Crystal  Theory  Boron-hydrogen distance in the activated complex (bond being broken) [angstrom]  ν$_{imag}$ of the transition state (magnitude, slab frozen) [cm-1]  net charge on the adsorbate at the saddle point (Bader partitioning) [e]  Zero-point energy correction to the forward activation energy [eV]
H abstraction from adsorbed BH$_{2}$OC(CH$_{3}$)(CHC(CH$_{3}$)(O)), giving BHOC(CH$_{3}$)(CHC(CH$_{3}$)(O))* + H*, on Mo(111)  rev-vdW-DF2  1.59  226  -1.81  -0.06
dissociation of adsorbed BH$_{2}$ into adsorbed BH and H on Ru(10$\bar{1}$5)  rev-vdW-DF2  1.86  578  -0.34  -0.05